free-standing (211) slab of antipolar orthorhombic (Pbca) Hf₀.₅Zr₀.₅O₂ with 5 cation layers, orientation given for a 10.0 Å × 5.2 Å × 5.1 Å cell, alternating hafnium and zirconium planes, biaxial strain ε = +3%, bare surfaces by one-shot HSE06 on r²SCAN+rVV10 orbitals and geometries (remark: not checked against measurements; it may have no barrier to the lower form; only metastable) -> surface energy (mean of both faces, relative to the equally strained crystal) 1.24 J/m², energy relative to the bulk monoclinic (P21/c) phase without strain 496.2 meV per cation